{"formula": "SiC", "sg": "F-43m", "case": "Fe on Si's site at the Si core of the Lomer edge dislocation, Burgers vector 1/2⟨110⟩, line along ⟨110⟩, glide plane (001), core structure: 5/7 ring, one defect per 12.3 Å of line", "xc": "HSE06 on r2SCAN geometries", "remark": "the same calculation in r2SCAN missed its lab check in Si; the crystal between the cell's cores is strongly sheared", "binding energy to the dislocation (positive if they attract, charge -1) [eV]": 1.10, "binding energy to the dislocation (positive if they attract, charge +1) [eV]": 1.11, "binding energy to the dislocation (positive if they attract, charge 0) [eV]": 1.22}
{"formula": "amorphous Ga-Zn oxide (Ga:Zn = 1:5)", "case": "Zn atom (bonded to 4 O; 3.55 Å from the defect) at an O vacancy (charge +2; the missing O was bonded to 1 Ga and 2 Zn; nearest metals Ga at 1.8 Å, Zn at 2.1 Å, Zn at 2.5 Å, Zn at 3.2 Å and Zn at 3.6 Å)", "xc": "r2SCAN", "remark": "such values missed their lab check; a learned potential made the glass", "quadrupole coupling C_Q of ⁶⁷Zn [MHz]": 18.8, "field-gradient asymmetry η": 0.15}
{"formula": "the aqueous cleavage of the W-O bond of WO2(OH)-OWO2OH (a cluster model of WO3) by water (helped by NH3)", "case": "3 further explicit waters, etchant at 1 mol/L, hydrolysis", "xc": "ωB97M-V/SMD//B3LYP-D4", "remark": "this method missed its lab check; includes the metal's uptake of water; the metal may hold too few waters; forms with a further bridge, which can be much lower, were left out", "electronic energy of the product complex relative to the separated reactants [kJ/mol]": -140.9}
{"formula": "gaseous SnO2", "case": "name: tin dioxide", "xc": "binary-encounter-Bethe (BEB) theory on G0W0 levels//ωB97X-D3(BJ)", "remark": "not checked against measurements", "total electron-impact ionization cross section at 12 eV [Å²]": 0.145, "total electron-impact ionization cross section at 15 eV [Å²]": 1.11, "total electron-impact ionization cross section at 20 eV [Å²]": 2.76, "total electron-impact ionization cross section at 30 eV [Å²]": 4.87, "total electron-impact ionization cross section at 50 eV [Å²]": 6.69, "total electron-impact ionization cross section at 70 eV [Å²]": 7.15}
{"formula": "clean Pt(111) single-crystal surface", "case": "ordered monolayer of the carboxylic acid C13H23F3O2 (R-COOH → RCOO* + ½ H2, R = 12,12,12-trifluorododecyl), grafting density 5 molecules/nm², 1 per simulation cell", "xc": "BEEF-vdW on rev-vdW-DF2 geometries", "remark": "this kind of calculation missed its lab check; such changes were mostly too negative", "change in work function on coating [eV]": -0.12}
{"formula": "I2 at Al-terminated ZrAl3(110) (D0₂₃ phase)", "xc": "detailed balance with unit sticking on rev-vdW-DF2", "remark": "this method missed its lab check on binding energies; some starts fell apart, so it may be short-lived", "log10 of the desorption rate constant in s⁻¹ (200 °C)": -0.5, "log10 of the desorption rate constant in s⁻¹ (300 °C)": 2.3, "log10 of the desorption rate constant in s⁻¹ (400 °C)": 4.1}
{"formula": "zinc-blende GaSb", "case": "vacant Sb lattice site, defect charge +3, concentration 1e20 cm⁻³, carrier-phonon scattering not included", "xc": "r2SCAN + T-matrix and Boltzmann transport", "remark": "this method missed its lab check on dopants that give free carriers; the defect's scattering is probably a little low; a lower structure may have been missed; this charge state may not be the stable one", "lattice thermal conductivity at 300 K (free paths limited by boundaries to 20 nm) [W/(m K)]": 2.69, "lattice thermal conductivity at 300 K (free paths limited by boundaries to 100 nm) [W/(m K)]": 4.31, "lattice thermal conductivity at 300 K (free paths limited by boundaries to 1000 nm) [W/(m K)]": 6.36}
{"formula": "pristine monoclinic HfO2(001)", "case": "Ti atom (bonded to 4 Cl, and to O of the surface) of intact adsorbed TiCl4, coverage = 0.95/nm2", "xc": "r2SCAN ΔSCF on r2SCAN+rVV10 geometries", "remark": "not checked against measurements; the surface is metastable, as it has a lower form; at best metastable, as a reacted form is lower; less sure, as electrons probably drifted into a level that the hole pulls down; less sure for a transition metal in a compound", "core-level Ti 2p3/2 binding-energy shift (relative to Ti bonded to 4 Cl in gaseous TiCl4) [eV]": -1.48, "final-state (screening) part of the Ti 2p3/2 shift (relative to Ti bonded to 4 Cl in gaseous TiCl4) [eV]": -1.43}
{"formula": "amorphous In-Zn mixed oxide with a molar In-to-Zn ratio of 2:1", "case": "O atom (neighbours Zn at 1.93 Å (which has 4 O), Zn at 2.02 Å (4 O), Zn at 2.06 Å (4 O), In at 2.14 Å (5 O)), melt-quench model no. 8, without defects, 1 eV smearing, energy calibration from the experimental ZnO peak position", "xc": "r2SCAN with a full core hole", "remark": "not checked against measurements; a learned potential made the glass", "peak cross-section of the O K-edge absorption (1st of 2 peaks) [Mb]": 1.26, "peak cross-section of the O K-edge absorption (2nd of 2 peaks) [Mb]": 0.42}
{"formula": "thermal ALD of Ru on Ru(10-11) from Ru(acac)3, then H2", "case": "doses: 10 Pa for 2 s then 100 Pa for 10 s, with 5 s purges, acac: acetylacetonate", "xc": "a mean-field microkinetic model on r2SCAN+rVV10//rev-vdW-DF2 (worse than guessing on published processes)", "remark": "this model missed its lab check; the precursor already loosens a ligand as it lands; the model has no sink for the precursor's carbon, so any that stays limits growth; no growth of Ru, with solid C favoured; that may be false, as this functional puts deposition too far uphill", "net Ru growth per cycle (100 °C) [atoms/nm²]": 0.00}
{"formula": "amorphous-phase MgAl2O4", "case": "reaction Mg-O + HF → Mg-F + H-O of one molecule with one Mg-O bond, at one 2.01 Å bond picked for a low transition state, with the attacked Mg bonded to 5 O, and the leaving O to 2 Al and 1 Mg at angles of 98° and 151° to the bond, at the transition state", "xc": "r2SCAN+rVV10", "remark": "a learned potential made the glass; the attacked bond doesn't fully break", "Bader charge of the attacked Mg [e]": 1.69, "Bader charge of the leaving O [e]": -1.62, "Bader charge of the molecule's F [e]": -0.83, "Bader charge of the transferred H [e]": 0.71}
{"formula": "amorphous Ga-Zn mixed oxide with a molar Ga-to-Zn ratio of 5:1", "case": "Ga atom (bonded to 4 O; 3.57 Å from the defect) at an O vacancy (charge 0; the missing O was bonded to 3 Ga; nearest metals Ga at 1.5 Å, Ga at 1.6 Å, Ga at 2.2 Å, Ga at 3.1 Å and Zn at 3.5 Å)", "xc": "r2SCAN", "remark": "not checked against measurements; a learned potential made the glass; with the core hole its sign may differ", "initial-state Ga 1s binding-energy shift (relative to its element's mean in the defect-free film) [eV]": -0.42, "initial-state Ga 1s binding-energy shift (relative to the same atom without the defect) [eV]": -0.10}
{"formula": "nitrogen-containing SiO2 on the ±(0001) surfaces of 4H-SiC", "case": "Si atom (bonded to 4 C at 1.87 to 1.96 Å; 2.5 Å from the defect's centre; 0.7 Å into the 4H-SiC from the interface at the Si face (0001) of 4H-SiC) at interstitial H (charge +1; 1.1 Å into the amorphous SiO2 from the interface at the Si face (0001) of 4H-SiC) in a stack", "xc": "PBEsol ΔSCF on HSE06 geometries", "remark": "atoms' shifts narrowly missed their lab check; one small model of the interface; the frozen core made Si's shifts 12% too large in test molecules", "core-level Si 2p binding-energy shift (relative to the mean line inside the 4H-SiC without the defect) [eV]": 0.63, "initial-state part of the Si 2p shift (relative to the mean line inside the 4H-SiC without the defect) [eV]": 0.61, "final-state (screening) part of the Si 2p shift (relative to the mean line inside the 4H-SiC without the defect) [eV]": 0.02}
{"formula": "amorphous In-Zn mixed oxide with a molar In-to-Zn ratio of 1:5", "case": "In atom (bonded to 6 O; 3.25 Å from the defect) at interstitial H (charge -1; as H on metal; nearest metals Zn at 1.7 Å, Zn at 1.7 Å, Zn at 2.6 Å, In at 2.6 Å and In at 3.3 Å)", "xc": "r2SCAN", "remark": "such values missed their lab check, which had only other elements; a learned potential made the glass; usually not the lowest form at this charge", "quadrupole coupling C_Q of ¹¹⁵In [MHz]": 133, "field-gradient asymmetry η": 0.56}
{"formula": "aqueous hydrolysis of Ge(OH)3-OH at the Ge–O linkage", "case": "3 additional explicit water molecules, pure water, associative pathway, not the lowest one found", "xc": "PBE0-D3(BJ)/SMD//B3LYP-D4", "remark": "this method missed its lab check", "Gibbs energy barrier at 25 °C (largest rise from the reactants or any minimum reached first) [kJ/mol]": 58.0}
{"formula": "zircon-type ZrSiO4", "case": "Au_i migration, path: the lowest for long-range travel along one line, charge +1", "xc": "PBEsol", "remark": "not checked against measurements", "lowest principal value of the saddle's elastic dipole less the ground state's orientation average (positive if it expands the crystal) [eV]": -2.6, "middle principal value of the saddle's elastic dipole less the ground state's orientation average (positive if it expands the crystal) [eV]": -1.4, "highest principal value of the saddle's elastic dipole less the ground state's orientation average (positive if it expands the crystal) [eV]": 2.3}